r2SCAN meta-GGA predicts that VOs3Rh2 in P-62m has a magnetic moment of 0.0 Bohr magnetons per atom.
r2SCAN meta-GGA predicts that HgZnAsO4 in P-1 has a magnetic moment of 0.0 Bohr magnetons per atom.